the reaction CH3NC(CH3)NCH* → CH3NC(CH3)N* + CH* on Al-terminated NiAl(100) / rev-vdW-DF2 (remark: this method missed its lab check) / energy barrier for the surface reaction from the adsorbed initial state: 0.63 eV
the gas-phase dissociative ionization e⁻ + Sc(OH)(OiPr)2 → Sc(OH)(OiPr)⁺ + OiPr + 2 e⁻ / r²SCAN-D4//ωB97X-D3(BJ) (remark: not checked against measurements) / thermochemical reaction threshold ΔE(0 K): 10.42 eV
a shorted capacitor of polar (Pca21) Hf0.5Zr0.5O2 (001) between Mo(110) electrodes, 8 cation planes thick, ordered alloy, bcc Mo strained to fit the film, abrupt single-domain model, polarization counted from cubic fluorite, with Hf in place of all the outermost cations at its top interface, polarized toward the top interface / RPBE on r²SCAN+rVV10 geometries (remark: not checked against measurements) / out-of-plane internal field E_int in the film (positive if parallel to the polarization): -0.2 MV/cm
amorphous SiO2 with a surface OH density of 4.1 nm⁻², band of the symmetric C-H stretch of CH3 bonded to Si (2 modes per cell) at the reacting site after the step O-H* + SiMe3(OMe) → O-SiMe2(OMe)* + CH4, 1.5 nm² cell / r²SCAN+rVV10 (remark: such values missed their lab check in r2SCAN+rVV10; one small patch, and a learned potential made the glass; the product may have lower forms) / intensity-weighted ⟨ν̃_harm⟩: 3027 cm^-1 / anharmonic wavenumber estimated from a Morse potential: 2901 cm^-1 / harmonic frequency with H replaced by D: 2176 cm^-1